We ran r2SCAN+rVV10 on a 5-atom niobium nucleus on the surface of monolayer MoSe2 (unreacted with the surface) (remark: this method missed its lab check; the flat form isn't level) and found that its total energy difference, heaped or upright configuration minus flat-lying configuration is -1.67 eV.
When 2-atom Sb nanocluster on adsorbate-free beta-Si3N4(0001) (unreacted with the surface) is calculated with rev-vdW-DF2 (remark: the same calculation in r2SCAN+rVV10 missed its lab check; the surface is metastable, as it has a lower form), the total energy difference, heaped or upright configuration minus flat-lying configuration is 3.11 eV.
We ran r2SCAN+rVV10 on a 5-atom Mg cluster on Si(100)-(2×1), with one H on each dimer atom (unreacted with the surface) (remark: this method missed its lab check; a lower flat form between the capping groups may have been missed; a larger cell may hold a lower, longer shape; rests on an intact structure that is metastable against reacting with the surface; the flat form isn't level) and found that its total energy difference, heaped or upright configuration minus flat-lying configuration is -0.51 eV.
When Zn6 cluster adsorbed on graphene (unreacted with the surface) is calculated with DFT (PBEsol) (remark: the same calculation in r2SCAN+rVV10 missed its lab check; a larger cell may hold a lower, longer shape), the total energy difference, heaped or upright configuration minus flat-lying configuration is -0.34 eV.
We ran DFT (PBEsol) on Re3 cluster on Pt(111) (unreacted with the surface) (remark: the same calculation in r2SCAN+rVV10 missed its lab check) and found that its total energy difference, heaped or upright configuration minus flat-lying configuration is 1.49 eV.
We ran RPBE on Co_2 on O-terminated TiN(111) (O filling the next N layer's sites, H on 1/3 of the O) (unreacted with the surface) (remark: the same calculation in r2SCAN+rVV10 missed its lab check; rests on an intact structure that is metastable against reacting with the surface; an idealized termination) and found that its total energy difference, heaped or upright configuration minus flat-lying configuration is -0.01 eV.
When a 1T-SnS2-monolayer-supported Sb3 cluster (unreacted with the surface) is calculated with rev-vdW-DF2 (remark: the same calculation in r2SCAN+rVV10 missed its lab check), the total energy difference, heaped or upright configuration minus flat-lying configuration is 0.93 eV.
We ran DFT (PBEsol) on Mn_6 cluster on the clean W-terminated WC(0001) surface (unreacted with the surface) (remark: the same calculation in r2SCAN+rVV10 missed its lab check; a larger cell may hold a lower, longer shape; the heaped form may be barely stable, or a saddle) and found that its total energy difference, heaped or upright configuration minus flat-lying configuration is 1.05 eV.
We ran rev-vdW-DF2 on a 4-atom W cluster on hydroxylated monoclinic HfO2(-111), with 2.3 terminal OH and 2.3 bridging OH per nm² (unreacted with the surface) (remark: the same calculation in r2SCAN+rVV10 missed its lab check; rests on an intact structure that is metastable against reacting with the surface) and found that its total energy difference, heaped or upright configuration minus flat-lying configuration is 0.03 eV.
When a cluster of 4 Ni atoms on the bare GaN(10-10) surface (unreacted with the surface) is calculated with DFT (PBEsol) (remark: the same calculation in r2SCAN+rVV10 missed its lab check), the total energy difference, heaped or upright configuration minus flat-lying configuration is 0.41 eV.
We ran DFT (PBEsol) on a cluster of 3 Mg atoms on the bare InP(110) surface (unreacted with the surface) (remark: the same calculation in r2SCAN+rVV10 missed its lab check; may include a change of the surface itself; the flat form isn't level) and found that its total energy difference, heaped or upright configuration minus flat-lying configuration is 1.57 eV.
We ran r2SCAN+rVV10 on Zn6 cluster on Cu(100) (unreacted with the surface) (remark: this method missed its lab check; a larger cell may hold a lower, longer shape) and found that its total energy difference, heaped or upright configuration minus flat-lying configuration is 0.66 eV.
We ran RPBE on the Bi_5 cluster on the bare CoSi2(111) surface, Si-Co-Si trilayer termination (unreacted with the surface) (remark: the same calculation in r2SCAN+rVV10 missed its lab check; a larger cell may hold a lower, longer shape) and found that its total energy difference, heaped or upright configuration minus flat-lying configuration is 0.28 eV.